Computed values

bare Mo(110) slab, reaction Ru(tmm)(CO)3 → C7H5O3Ru* + H* (by C-H scission; Ru(tmm)(CO)3 = tricarbonyl(trimethylenemethane)ruthenium) at a full inhibitor layer of ethanol (bound by EtOH → C2H5O* + ½ H2; 5.9 per nm²), slab cell with a surface area of 1.54 nm² by optB88-vdW//r2SCAN+rVV10 (remark: not checked against measurements; an unconfirmed saddle; the inhibitors move aside, over an unknown barrier) → apparent barrier (transition state vs. separated reactants) 0.49 eV, activation barrier from the adsorbed state 1.03 eV, ΔETS = ETS(with inhibitor) − ETS(without inhibitor), best site on each surface 4.78 eV
amorphous SiO2 with 4.1 OH per nm², reaction [CH3O3S]* + Ru(tmm)(CO)3 → [CH3O3S]Ru(tmm)(CO)2* + CO (Ru(tmm)(CO)3 = tricarbonyl(trimethylenemethane)ruthenium) at a full inhibitor layer of methanesulfonic acid (bound by MeSO3H + OH* → CH3SO3* + H2O; 3.4 per nm²), 1.45 nm² cell by r2SCAN+rVV10 (remark: not checked against measurements; from a constrained structure, not a true saddle; one patch of a glass that a learned potential made; the slab has a lower form) → apparent barrier (transition state vs. separated reactants) 1.76 eV, activation barrier from the adsorbed state 2.43 eV
bare W(110) slab, reaction [C2H6N]* + HfCp2Cl2 → Cl* + [C2H6N]Hf(C5H5)2Cl (HfCp2Cl2 = dichlorobis(cyclopentadienyl)hafnium) at a full inhibitor layer of bis(dimethylamino)dimethylsilane (bound by SiMe2(NMe2)2 → SiC4H12N* + C2H6N*; 1.3 per nm²), slab cell with a surface area of 1.48 nm² by optB88-vdW//r2SCAN+rVV10 (remark: not checked against measurements; from a constrained structure, not a true saddle) → apparent barrier (transition state vs. separated reactants) 1.18 eV, activation barrier from the adsorbed state 1.71 eV
amorphous Al₂O₃ film surface with an areal OH density of 7.2/nm², reaction MoCl5 → MoCl4* + Cl* at a full inhibitor layer of aniline (bound by aniline + OH* → C6H6N* + H2O; 4.5 per nm²), slab cell with a surface area of 1.11 nm² by r2SCAN+rVV10 (remark: not checked against measurements; a structure isn't fully relaxed; from a constrained structure, not a true saddle; one patch of a glass that a learned potential made; the slab has a lower form) → apparent barrier (transition state vs. separated reactants) 2.88 eV, activation barrier from the adsorbed state 3.52 eV, ΔETS = ETS(with inhibitor) − ETS(without inhibitor), best site on each surface 4.64 eV
clean TiN (100) facet, reaction MoCp2H2 → MoH2(C5H5)* + C5H5* (MoCp2H2 = bis(cyclopentadienyl)dihydridomolybdenum) at a full inhibitor layer of bis(dimethylamino)dimethylsilane (bound by SiMe2(NMe2)2 → SiC4H12N* + C2H6N*; 1.1 per nm²), less one molecule per cell,, slab cell with a surface area of 1.78 nm² by r2SCAN+rVV10 (remark: not checked against measurements; a spectator ligand has slipped on or left its metal; an unconfirmed saddle; its electronic state is in doubt) → apparent barrier (transition state vs. separated reactants) -0.43 eV, activation barrier from the adsorbed state 1.64 eV, ΔETS = ETS(with inhibitor) − ETS(without inhibitor), best site on each surface 1.65 eV
a-Si₃N₄ slab terminated by NH₂ (4.3 nm⁻²) and NH (4.3 nm⁻²), reaction N-H* + Hf(NMe2)4 → N-Hf(NMe2)3* + HNMe2 (Hf(NMe2)4 = tetrakis(dimethylamido)hafnium) at a full inhibitor layer of butyltrihydroxysilane (bound by Si(nBu)(OH)3 + NH2* → SiC4H11O3* + NH3; 3.4 per nm²), less one molecule per cell,, slab cell with a surface area of 1.16 nm² by HSE06-D3(BJ)//r2SCAN+rVV10 (remark: not checked against measurements; an unconfirmed saddle; its edge-sharing tetrahedra may be unusually reactive; one patch of a glass that a learned potential made; the reference layer relaxed to a lower form; the slab has a lower form) → apparent barrier (transition state vs. separated reactants) 0.29 eV, activation barrier from the adsorbed state 1.57 eV, ΔETS = ETS(with inhibitor) − ETS(without inhibitor), best site on each surface 1.22 eV
amorphous Ta2O5 with 4.7 OH per nm², reaction O-H* + MoCl5 → O-MoCl4* + HCl at a full inhibitor layer of acetylacetone (enol) (bound by Hacac + OH* → C5H7O2* + H2O; 3.1 per nm²), 1.27 nm² cell by HSE06-D3(BJ)//r2SCAN+rVV10 (remark: not checked against measurements; one patch of a glass that a learned potential made; the slab has a lower form) → apparent barrier (transition state vs. separated reactants) 0.04 eV, activation barrier from the adsorbed state 1.15 eV, ΔETS = ETS(with inhibitor) − ETS(without inhibitor), best site on each surface 2.49 eV, final-state energy with products adsorbed, relative to reactants at infinite separation -1.52 eV, E(separated products) − E(separated reactants) -1.05 eV
bare Ru(0001) slab, reaction Ru(EtCp)2 → C14H17Ru* + H* (by C-H scission; Ru(EtCp)2 = bis(ethylcyclopentadienyl)ruthenium) at a full inhibitor layer of 3-hexyne (bound by hexyne → C6H9* + ½ H2; 3.2 per nm²), less one molecule per cell,, slab cell with a surface area of 1.57 nm² by rev-vdW-DF2//r2SCAN+rVV10 (remark: not checked against measurements) → apparent barrier (transition state vs. separated reactants) 0.42 eV, activation barrier from the adsorbed state 1.08 eV, ΔETS = ETS(with inhibitor) − ETS(without inhibitor), best site on each surface 2.25 eV, final-state energy with products adsorbed, relative to reactants at infinite separation -0.18 eV
bare Cu(111) slab, reaction [C4H9S]* + SiH2I2 → I* + [C4H9S]SiH2I* at a full inhibitor layer of butanethiol (bound by BuSH → C4H9S* + ½ H2; 6.1 per nm²), slab cell with a surface area of 1.48 nm² by rev-vdW-DF2//r2SCAN+rVV10 (remark: not checked against measurements; a higher saddle may lie on the way; an inhibitor lifts off the surface, over an unknown barrier; includes a rearrangement of the surface; the top may be a constrained point on the way into the layer) → apparent barrier (transition state vs. separated reactants) 2.15 eV
amorphous SiOCN with 11 at.% H (Si₄₀O₄₀N₁₈C₁₀H₁₄ model), reaction Si-N + HF → Si-F + H-N of one molecule with one Si-N bond, reaction at one 1.75 Å bond selected for a low product state, where the attacked Si has 2 O and 2 N ligands and the departing N binds 3 Si at 125° and 126° to that bond by rev-vdW-DF2 on r2SCAN+rVV10 geometries (remark: barely checked against measurements; the glass is a bond-switching model; probably about 0.2 eV too low, to judge by coupled cluster on molecules) → reaction barrier measured from the free molecule and the empty glass 0.49 eV, E_act with respect to the molecule's most favorable state next to the bond 0.89 eV
Si₂₇C₁₈O₄₅H₅₄ model of porous organosilicate glass (SiCOH) with two methyls for every three silicon atoms, reaction Si-O + HBr → Si-Br + H-O of one molecule with one Si-O bond, scissile bond 1.63 Å, one site picked for low product energy, Si reaction center bound to 3 O and 1 C, departing O bound to 2 Si at 151° from the scissile bond by PBE0-D3(BJ) on r2SCAN+rVV10 geometries (remark: barely checked against measurements; the glass is a bond-switching model; probably about 0.2 eV too low, to judge by coupled cluster on molecules) → reaction barrier measured from the free molecule and the empty glass 0.82 eV, E_act with respect to the molecule's most favorable state next to the bond 1.20 eV
amorphous HfO₂ film surface with an areal OH density of 6.7/nm², reaction O-H* + HfCl4 → O-HfCl3* + HCl at a full inhibitor layer of butanethiol (bound by BuSH + OH* → C4H9S* + H2O; 3.3 per nm²), less one molecule per cell,, slab cell with a surface area of 1.19 nm² by optB88-vdW//r2SCAN+rVV10 (remark: not checked against measurements; an unconfirmed saddle; one patch of a glass that a learned potential made) → apparent barrier (transition state vs. separated reactants) -0.94 eV, activation barrier from the adsorbed state 0.77 eV, ΔETS = ETS(with inhibitor) − ETS(without inhibitor), best site on each surface 0.55 eV
a-SiCN:H (39 at.% H, Si₃₆N₂₂C₂₈H₅₄), reaction Si-H + H2O → Si-OH + H2 of one molecule with one Si-H bond, average of 3 typical bonds by r2SCAN on r2SCAN+rVV10 geometries (remark: barely checked against measurements; the glass is a bond-switching model; probably about 0.2 eV too low, to judge by coupled cluster on molecules) → reaction barrier measured from the free molecule and the empty glass 1.63 eV, E_act with respect to the molecule's most favorable state next to the bond 1.95 eV
amorphous Hf2Si2O5N2, reaction Si-O + H2O → Si-OH + H-O of one molecule with one Si-O bond, at one 1.7 Å bond picked as typical, with the attacked Si bonded to 3 O and 1 N, and the leaving O to 2 Si and 1 Hf at angles of 121° and 127° to the bond by rev-vdW-DF2 on r2SCAN+rVV10 geometries (remark: barely checked against measurements; a learned potential made the glass; other bonds change too; probably about 0.2 eV too low, to judge by coupled cluster on molecules; the search is unsure in glasses with a metal) → reaction barrier measured from the free molecule and the empty glass 2.08 eV
phosphosilicate glass with one P to eight Si (modelled as Si32P4O74), reaction P=O + HF → P(F)-OH of one molecule with one P=O bond, at one 1.45 Å bond picked for a low product, with the attacked P bonded to 4 O, and the double bond's O to 1 P by PBE0-D3(BJ) on r2SCAN+rVV10 geometries (remark: barely checked against measurements; the glass is a bond-switching model; probably about 0.2 eV too low, to judge by coupled cluster on molecules) → reaction barrier measured from the free molecule and the empty glass 0.48 eV, E_act with respect to the molecule's most favorable state next to the bond 1.09 eV